First-principles data

| formula | space group | system | expt. | theory | remark | result |
|---|---|---|---|---|---|---|
| stishovite (SiO2) | No. 136 | (100) surface plane, d_slab = 10.5 Å | SiO2 (amorphous): ionisation energy = 9.4 eV | LAK | - | ionisation energy 9.10 eV |
| Sb6SSe2Te6 | Cm | neutral S interstitial, 30-atom cell | - | r²SCAN+D3(BJ) | - | largest displacement of a host atom 1.213 Å |
| NaBiSeTe | R3m | - | - | PBE | - | CBM effective mass 0.15 mₑ |
| Ga2CaP2 | No. 194 | neutral vacancy on the Ca sublattice, 30 atoms per supercell, pure elements as reference | - | PET-MAD-S 1.6 (machine-learned potential) | - | ΔE_f 3.40 eV |
| Ti3Nb3Bi2 | R32 | (10-10) surface, 4.3 Å film | - | PBEsol | - | surface formation energy 1.50 J/m² |
| zinc-blende ZnSe (110) surface | - | d_slab = 12.2 Å | bulk ZnSe (F-43m): band gap = 2.58 eV (298 K) | HSE06 | - | theoretical electronic band gap 2.69 eV |
| PtNi2Si6 | P-3m1 | (11-20) surface, 5.9 Å film | - | PBEsol | - | density of states within about 0.2 eV of the Fermi energy 0.509 states/eV per atom |
| GaAlNAs | P3m1 | S substituting for As, 11.1% S | - | PBEsol | - | a 3.526 Å; cell length c 5.948 Å; ⟨d_NN⟩ (dopant site, 4-fold coordination) 2.350 Å; volume change per atom -0.265 % |
| NiTiSi2 | No. 59 | - | - | PET-OMat-S (machine-learned potential) | without LO-TO splitting | highest-frequency Γ mode without LO–TO splitting 408 cm⁻¹ |
| AlB2N3 | - | sheet | - | SevenNet-l3i5 (machine-learned potential) | - | in-plane ⟨Y_2D⟩ 155.2 N/m |
| NiClBr | R3m | sheet, 1 layer | - | HSE06 | doubtful | ionisation energy 7.19 eV |
| CdCrSe2 | R3m | (11-20) surface, 8.3 Å film | - | WC | doubtful: it includes the strain energy of another functional's geometry | surface formation energy 0.37 J/m² |
| In4Te3S3 | P1 | - | - | optB86b-vdW | - | theoretical electronic band gap 0.90 eV |
| Nb4CP3 | No. 156 | S replacing P (site 3 of 6), S doping level: 16.7% | - | LDA | - | density of states within about 0.4 eV of the Fermi energy 0.465 states/eV per atom |
| wurtzite CdS (10-10) surface | No. 186 | d_slab = 14.6 Å | CdS (P63mc): electron affinity = 4.5 eV | PBE | - | electron affinity (EA) 4.60 eV |
| AgLi3 (110) surface | No. 225 | d_slab = 9.1 Å | - | AM05 | doubtful | density of states within about 0.2 eV of the Fermi energy 0.378 states/eV per atom |
| Zn3SeTe2 | P3m1 | - | - | PBE | - | mean atomic volume 27.3 A^3/atom |
| PbI2 | No. 64 | - | - | rSCAN | - | CBM effective mass 0.35 mₑ |
| GaInO3 | R-3 | - | - | PBEsol | - | ΔH_f -1.78 eV/atom |
| Pb3SnF8 | No. 221 | - | - | PBEsol | - | transverse elastic wave velocity in the polycrystal 1.792 km/s; Debye temperature derived from elastic moduli 234.5 K |
| Ga2SbBi (11-20) surface | No. 160 | d_slab = 8.9 Å | - | PBE | - | ionisation energy 4.27 eV |
| SrBaLi2B6S12 | No. 1 | - | - | PET-OMAD-S (machine-learned potential) | - | G_VRH 9.52 GPa; VRH-averaged elastic modulus E 24.98 GPa; highest Γ-point phonon frequency of the simulation cell 935.3 cm⁻¹; mixing enthalpy with respect to Cc LiBaB3S6 and Cc LiSrB3S6 0.408 meV atom⁻¹; Poisson's ratio from the Hill-averaged bulk and shear moduli 0.312; v_L (polycrystal) 3.759 km/s |
| zinc-blende FeN (110) surface | - | d_slab = 10.5 Å | - | PBE | doubtful | surface formation energy 1.48 J/m² |
| WTe2 | - | freestanding sheet | - | PBEsol | - | electron affinity (EA) 3.54 eV |